DFT results

Compound  Symmetry  Case  Functional  Remark  Result
AuS2Y  P3m1, no. 156  (11-20) facet, 11.0 Å thick  revPBE  doubtful: it includes the strain energy of another functional's geometry  surface energy per unit area 0.18 J/m2
AgAlCo  I4mm, no. 107  -  MACE-MPA-0 (machine-learned potential)  -  volume 14.1 Å^3/atom
GaIn3P4  Amm2, no. 38  Pb incorporated on the Ga sublattice (PbGa), -0.75% biaxial strain in the (001) plane, 1/4 doping  DFT-PBEsol  -  substitutional energy 1.59 eV
CdSeTeZn  Cm, no. 8  neutral Zn vacancy (VZn), 32-atom supercell, +2.25% in-plane biaxial strain, (11-20)-oriented in the ordered crystal's frame, pure-element reservoirs  PET-OMat-S (machine-learned potential)  -  formation enthalpy 2.44 eV
CoNiSi2  Pmc21, no. 26  -  DFT (LDA)  -  density of electronic states g(E) within roughly 0.2 eV on either side of the Fermi level 0.328 states/eV per atom
corundum-type In2O3  -  -  DFT-PBE  -  second-order elastic constant C44 56.23 GPa; ν_VRH 0.325; longitudinal wave velocity of the polycrystalline aggregate 5.753 km s⁻¹; isotropic aggregate VS 2.929 km s⁻¹; Debye temperature ΘD from the average sound velocity 412.7 K
wakefieldite (O4VY)  -  neutral Y vacancy (Vac_Y), cell size N_atoms = 36  DFT-PBEsol  -  total magnetic moment per cell 3 μ_B; maximum local spin moment 0.277 μ_B
Ru2Si3WZr3  Amm2, no. 38  (010) facet, 5.9 Å thick  DFT-PBEsol  -  theoretical Eg 0.00 eV